Simulation summary

the titanium vanadium oxide TiV2O4 (Fd-3m, no. 227) (start: r²SCAN) was studied in G₀W₀@r²SCAN, where its G0W0 quasiparticle band gap (r2SCAN starting point) equals 1.38 eV, its spin-conserving E_g^dir (G0W0/r²SCAN) equals 1.44 eV, its exchange splitting of the conduction band minimum from G0W0 on top of r2SCAN equals 0.00 eV and its energy separation between the spin-up and spin-down valence band maxima in single-shot GW starting from r2SCAN equals 0.00 eV.

the magnesium vanadium oxide Mg5VO6 (C2/m, no. 12) (start: r²SCAN) was studied in G₀W₀@r²SCAN, where its G0W0 quasiparticle band gap (r2SCAN starting point) equals 3.86 eV, its spin-conserving E_g^dir (G0W0/r²SCAN) equals 3.93 eV, its exchange splitting of the conduction band minimum from G0W0 on top of r2SCAN equals 0.00 eV and its energy separation between the spin-up and spin-down valence band maxima in single-shot GW starting from r2SCAN equals 0.00 eV.